Computed values

PuNiC$_{2}$(010) (Amm2) (film thickness 6.8 Å) was studied in DFT (r2SCAN) (remark: doubtful: the cell isn't fully relaxed), where its vacuum work function equals 3.7 eV.

Within hybrid DFT (HSE06), a (010) film of RuCuO4 (about 9 Å thick ({100} on the underlying tetragonal axes), with N for the outermost O) is found to have a vacuum work function of 6.2 eV.